Simulation summary

According to HSE06, As on Si's site next to Mg on Si's site in 4H-SiC [P63mc] (in its lowest form at each charge) (remark: not checked against measurements) has a minimum eigenvalue of the elastic dipole tensor P(q = +1), electron chemical potential at the VBM (positive for a defect that expands the host) of 12.8 eV, a middle of the three eigenvalues of the elastic dipole P, charge state q = +1, Fermi level pinned at the VBM, P > 0 for expansion of 13.2 eV and a maximum eigenvalue of the elastic dipole tensor Pij for q = +1 and EF = E_VBM (positive = expansive) of 14.4 eV.
According to HSE06, a Va(Si)-Se(Si) pair in diamond cubic Si (most favourable atomic arrangement for each defect charge) has a minimum eigenvalue of the elastic dipole tensor P(q = +1), electron chemical potential at the VBM (positive for a defect that expands the host) of -20.6 eV, a middle of the three eigenvalues of the elastic dipole P, charge state q = +1, Fermi level pinned at the VBM, P > 0 for expansion of -3.8 eV and a maximum eigenvalue of the elastic dipole tensor Pij for q = +1 and EF = E_VBM (positive = expansive) of 3.2 eV.
At the DD-r²SCAN level, a Fe(Ga)-F(O) pair in β-Ga2O3 (most favourable atomic arrangement for each defect charge) (remark: the supercell may bias an open shell's anisotropy; not checked against measurements) shows a lowest principal value of the force dipole tensor at defect charge q = 0 (positive when it dilates the crystal) of 5.3 eV, an intermediate principal elastic dipole component, charge 0 (sign convention: positive = expansive) of 6.4 eV and a largest principal value of the elastic dipole tensor in charge state 0 (positive for lattice expansion) of 9.1 eV.
At the r2SCAN level, Ga on Si's site next to interstitial Li in α-quartz SiO2 [P3221] (in its lowest form at each charge) (remark: not checked against measurements) shows a lowest principal value of the force dipole tensor at defect charge q = 0 (positive when it dilates the crystal) of 1.9 eV, an intermediate principal elastic dipole component, charge 0 (sign convention: positive = expansive) of 2.2 eV and a largest principal value of the elastic dipole tensor in charge state 0 (positive for lattice expansion) of 6.5 eV.
According to DD-r²SCAN, a Ti(Hf)-Sr(Hf) pair in HfO2 [Pca21, no. 29] (most favourable atomic arrangement for each defect charge) (remark: the pair may not be bound; the supercell may bias an open shell's anisotropy; not checked against measurements) has a minimum eigenvalue of the elastic dipole tensor P(q = -4), electron chemical potential at the VBM (positive for a defect that expands the host) of 19.2 eV, a middle of the three eigenvalues of the elastic dipole P, charge state q = -4, Fermi level pinned at the VBM, P > 0 for expansion of 31.3 eV and a maximum eigenvalue of the elastic dipole tensor Pij for q = -4 and EF = E_VBM (positive = expansive) of 37.9 eV.
According to HSE06, a Va(Ga)-B(Ga) pair in zinc-blende GaSb [F-43m, no. 216] (in the most stable geometry along its diffusion pathway) (remark: not checked against measurements) has a minimum eigenvalue of the elastic dipole tensor P(q = -3), electron chemical potential at the VBM (positive for a defect that expands the host) of -15.9 eV, a middle of the three eigenvalues of the elastic dipole P, charge state q = -3, Fermi level pinned at the VBM, P > 0 for expansion of -15.7 eV and a maximum eigenvalue of the elastic dipole tensor Pij for q = -3 and EF = E_VBM (positive = expansive) of -13.5 eV.
At the HSE06 level, Cl on O's site next to Cl on O's site in α-Al2O3 [R-3c] (in its lowest form at each charge) (remark: not checked against measurements) shows a lowest principal value of the force dipole tensor at defect charge q = 0 (positive when it dilates the crystal) of 39.0 eV, an intermediate principal elastic dipole component, charge 0 (sign convention: positive = expansive) of 56.7 eV and a largest principal value of the elastic dipole tensor in charge state 0 (positive for lattice expansion) of 58.9 eV.
At the DD-r²SCAN level, a P(Ge)-Al(Ge) pair in hexagonal GeO2 (most favourable atomic arrangement for each defect charge) (remark: the supercell may bias an open shell's anisotropy; not checked against measurements) shows a minimum eigenvalue of the elastic dipole tensor P(q = +1), electron chemical potential at the VBM (positive for a defect that expands the host) of -3.2 eV, a middle of the three eigenvalues of the elastic dipole P, charge state q = +1, Fermi level pinned at the VBM, P > 0 for expansion of -2.5 eV and a maximum eigenvalue of the elastic dipole tensor Pij for q = +1 and EF = E_VBM (positive = expansive) of 0.9 eV.
At the HSEsol level, a B(Si)-Al(Si) pair in hafnon (HfSiO4) (most favourable atomic arrangement for each defect charge) (remark: the supercell may bias an open shell's anisotropy; not checked against measurements) shows a minimum eigenvalue of the elastic dipole tensor P(q = -1), electron chemical potential at the VBM (positive for a defect that expands the host) of -4.2 eV, a middle of the three eigenvalues of the elastic dipole P, charge state q = -1, Fermi level pinned at the VBM, P > 0 for expansion of -1.6 eV and a maximum eigenvalue of the elastic dipole tensor Pij for q = -1 and EF = E_VBM (positive = expansive) of 1.5 eV.
At the HSE06 level, a F(O)-Al(Y) pair in cubic Y2O3 [Ia-3, no. 206] (most favourable atomic arrangement for each defect charge) (remark: the supercell may bias an open shell's anisotropy; not checked against measurements) shows a lowest principal value of the force dipole tensor at defect charge q = 0 (positive when it dilates the crystal) of -12.2 eV, an intermediate principal elastic dipole component, charge 0 (sign convention: positive = expansive) of -8.9 eV and a largest principal value of the elastic dipole tensor in charge state 0 (positive for lattice expansion) of -6.9 eV.
According to r2SCAN, a Va(In)-Te(As) pair in CuAu-type In0.5Ga0.5As (ordered alloy, lowest-energy configuration for each charge state) (remark: not checked against measurements) has a minimum eigenvalue of the elastic dipole tensor P(q = -1), electron chemical potential at the VBM (positive for a defect that expands the host) of -11.7 eV, a middle of the three eigenvalues of the elastic dipole P, charge state q = -1, Fermi level pinned at the VBM, P > 0 for expansion of -5.3 eV and a maximum eigenvalue of the elastic dipole tensor Pij for q = -1 and EF = E_VBM (positive = expansive) of -1.4 eV.
At the HSE06 level, a N(Se)-Cl(Se) pair in zinc-blende ZnSe [F-43m, no. 216] (most favourable atomic arrangement for each defect charge) (remark: not checked against measurements) shows a lowest principal value of the force dipole tensor at defect charge q = 0 (positive when it dilates the crystal) of -10.7 eV, an intermediate principal elastic dipole component, charge 0 (sign convention: positive = expansive) of -10.6 eV and a largest principal value of the elastic dipole tensor in charge state 0 (positive for lattice expansion) of -7.0 eV.